Computed values

Crystal; Case; Functional; Remark; Result
a-InGaZnO (In:Ga:Zn = 3:1:1); "In atom (bonded to 6 O; 3.94 Å from the defect) at interstitial H (charge +1; as a hydroxyl; nearest metals Zn at 2.4 Å, Zn at 2.4 Å, In at 2.6 Å, Zn at 2.8 Å and Zn at 2.9 Å)"; HSE06 on r2SCAN geometries; "such values missed their lab check, which had only other elements; a learned potential made the glass"; indium-115 quadrupolar coupling C_Q 193 MHz
non-crystalline In-Ga oxide of metal composition In:Ga = 1:1; "In atom (with a share of the trapped electrons; neighbours O at 2.09, 2.13, 2.19 and 2.26 Å; nearest metal Ga at 3.01 Å; 1.82 Å from the defect) at an O vacancy (charge 0; the missing O was bonded to 3 In and 1 Ga; nearest metals Ga at 1.8 Å, In at 1.8 Å, In at 2.2 Å, In at 2.5 Å and Ga at 3.3 Å)"; LAK on r2SCAN geometries; "such values missed their lab check, which had only other elements; a learned potential made the glass"; "indium-115 quadrupolar coupling C_Q 166 MHz; η (EFG) 0.48"
non-crystalline InGaZnO4; "In atom (with a share of the trapped electrons; neighbours O at 2.15, 2.18, 2.25 and 2.29 Å; nearest metal In at 2.82 Å; 4.57 Å from the defect) at interstitial H (charge -1; as a hydroxyl; nearest metals In at 2.5 Å, In at 2.5 Å, In at 2.6 Å, Zn at 2.9 Å and Ga at 3.1 Å)"; LAK on r2SCAN geometries; "such values missed their lab check, which had only other elements; a learned potential made the glass; metals trap two of the electrons, and in HSE06 such forms are almost never as stable as charge +1; includes a lasting rearrangement of the glass"; "indium-115 quadrupolar coupling C_Q -176 MHz; η (EFG) 0.40"
a-InGaZnO (In:Ga:Zn = 2:1:1); In atom (bonded to 5 O at 2.06 to 2.31 Å), defect-free, quenched sample 1; LAK on r2SCAN geometries; "such values missed their lab check, which had only other elements; a learned potential made the glass"; indium-115 quadrupolar coupling C_Q -159 MHz
a-InGaZnO (In:Ga:Zn = 2:2:1); In atom (bonded to 5 O at 2.04 to 2.42 Å), defect-free, quenched sample 5; HSE06 on r2SCAN geometries; "such values missed their lab check, which had only other elements; a learned potential made the glass"; indium-115 quadrupolar coupling C_Q -361 MHz
a-InGaZnO (In:Ga:Zn = 1:1:2); In atom (bonded to 5 O at 2.05 to 2.20 Å), defect-free, quenched sample 5; r2SCAN; "such values missed their lab check, which had only other elements; a learned potential made the glass"; "indium-115 quadrupolar coupling C_Q 390 MHz; η (EFG) 0.23"
amorphous In-Ga-Zn oxide (In:Ga:Zn = 10:1:1); In atom (bonded to 5 O at 2.05 to 2.26 Å), defect-free, quenched sample 2; LAK on r2SCAN geometries; "such values missed their lab check, which had only other elements; a learned potential made the glass"; indium-115 quadrupolar coupling C_Q -229 MHz
a-InGaZnO (In:Ga:Zn = 2:1:2); "In atom (bonded to 6 O; to 5 O without the defect; 4.00 Å from the defect) at interstitial H (charge -1; as H on metal; nearest metals Zn at 1.6 Å, Ga at 1.8 Å, In at 3.0 Å, Zn at 3.5 Å and In at 3.5 Å)"; HSE06 on r2SCAN geometries; "such values missed their lab check, which had only other elements; a learned potential made the glass; usually not the lowest form at this charge; includes a lasting rearrangement of the glass; the sign means little, as η is near 1"; indium-115 quadrupolar coupling C_Q 251 MHz